Computed values

When RbAuTe [P6₃/mmc] is calculated with PBEsol, the E_form is -0.63 eV atom⁻¹. We ran rVV10 on LiBO₂ [C2/c] and found that its E_form is -2.41 eV atom⁻¹. Experiment gives LiBO2 (P21/c) a formation enthalpy of -243.4 kcal/mol (298 K, solution calorimetry). When Rh₃Al [P4/mbm] is calculated with LDA (remark: doubtful: it includes the strain energy of another functional's geometry), the E_form is -0.46 eV atom⁻¹. We ran PBEsol on Mg₂Sn₃ [R3̄m] and found that its E_form is -0.10 eV atom⁻¹. We ran r²SCAN on Sr₂Ca₂I₃Br₅ [Cm] (remark: doubtful: it includes the strain energy of another functional's geometry) and found that its E_form is -2.31 eV atom⁻¹. We ran SG4 on In₃Al₂AsN₂P₂ [Cm] and found that its E_form is -0.20 eV atom⁻¹. When MnPd₂ [C2/m] is calculated with HSE06 (remark: not the ground state), the E_form is -0.61 eV atom⁻¹. We ran r²SCAN on Pb₄SiGe₃ [R3m] and found that its E_form is 0.31 eV atom⁻¹. We ran LDA on cubic perovskite BaSiO₃ and found that its E_form is -2.98 eV atom⁻¹. In the lab, BaSiO3 (P212121) shows a formation enthalpy of -1618 kJ/mol (298 K). We ran r²SCAN on SrNiGe₃ [I4mm] and found that its E_form is -0.46 eV atom⁻¹. We ran PET-MAD-S 1.6 (machine-learned potential) on TaRu₅Si₄ [P4/mmm] and found that its E_form is -0.62 eV atom⁻¹. We ran r²SCAN+D3(BJ)-ATM on SnZrS₃Se [Cm] and found that its E_form is -1.12 eV atom⁻¹. We ran HSE06 on LaMg3 [P63/mmc] (remark: doubtful: it includes the strain energy of another functional's geometry) and found that its E_form is -0.13 eV atom⁻¹. Measurements on LaMg3 (Fm-3m) find a formation enthalpy of -12.9 kcal/mol (298 K). When Co4GaAlSn2 [Pmmm] is calculated with LDA (remark: doubtful: it includes the strain energy of another functional's geometry), the E_form is -0.05 eV atom⁻¹. We ran OFR2 on Sn₂TeSe₆ [C2/m] (remark: doubtful: it includes the strain energy of another functional's geometry) and found that its E_form is -0.27 eV atom⁻¹. When TiRu2MoN4 [P3m1] is calculated with BLYP (remark: doubtful: it includes the strain energy of another functional's geometry), the E_form is 0.01 eV atom⁻¹. We ran r²SCAN on Cu₂CdSiS₂Te₂ [Fmm2] and found that its E_form is -0.39 eV atom⁻¹. We ran r²SCAN on Pd₂P₄S₅O₇ [P1] and found that its E_form is -1.21 eV atom⁻¹. When alpha-ZrSi [Pnma] is calculated with optPBE-vdW, the E_form is -0.87 eV atom⁻¹. Measurements on it find a formation enthalpy of -37 kcal/mol, or -0.802 eV/atom (FeB type, 298 K). When RuAg4 [R-3m] is calculated with HSE06, the E_form is 0.23 eV atom⁻¹. When IrRhPt₁₀ [C2/m] is calculated with optB86b-vdW (remark: doubtful: it includes the strain energy of another functional's geometry), the E_form is 0.02 eV atom⁻¹. When Zr₃RhIn₃Ge₂ [P6̄2m] is calculated with LDA (remark: doubtful: it includes the strain energy of another functional's geometry), the E_form is -0.51 eV atom⁻¹. We ran HSE06 on Ta₂HfAl₉ [Fmmm] (remark: doubtful: it includes the strain energy of another functional's geometry) and found that its E_form is -0.40 eV atom⁻¹. When MgZnSeS [I4₁md] is calculated with HSE06, the E_form is -1.03 eV atom⁻¹. When Sc₂InSe [R3m] is calculated with HSE06, the E_form is -1.07 eV atom⁻¹. We ran RPA@r²SCAN on RhNi₂Mg₃ [P4/mmm] and found that its E_form is -0.25 eV atom⁻¹. When Mn₃N [P6̄m2] is calculated with LDA, the E_form is -0.51 eV atom⁻¹. Experimentally, Mn3N (phase not stated) has a formation enthalpy of -31.2 kcal/mol, or -0.338 eV/atom (298 K). When Cs₂SnGeF₂Br₄ [Pm] is calculated with PET-MAD-S 1.6+D3(BJ) (machine-learned potential), the E_form is -1.88 eV atom⁻¹. When Zn₄IrCu [I4/mmm] is calculated with PET-OMat-S (machine-learned potential), the E_form is -0.21 eV atom⁻¹. When Li₂ThGeSe₂S₂ [P2/m] is calculated with LDA, the E_form is -1.25 eV atom⁻¹. When Pb3Zn2Se2Te3 [R3m] is calculated with TM (remark: doubtful: it includes the strain energy of another functional's geometry), the E_form is -0.25 eV atom⁻¹. We ran r²SCAN+SOC on TaV₃Mo₄ [Pmmm] and found that its E_form is -0.12 eV atom⁻¹.